monoclinic AgSbO3 (C2/m, No. 12)
functional: PET-MAD corrected by r2SCAN, by classical dynamics
activation energy of Ag's diffusion in the perfect crystal, in dynamics under a potential corrected by DFT: 1.33 eV

rhombohedral Ag14Sb12O37 (R-3, No. 148)
functional: PET-MAD corrected by r2SCAN, by classical dynamics
activation energy of Ag's diffusion in the perfect crystal, in dynamics under a potential corrected by DFT: 0.13 eV
log tracer diffusion coefficient of Ag (or its upper limit) at 600 K in the perfect crystal: -5.20 log₁₀ of cm²/s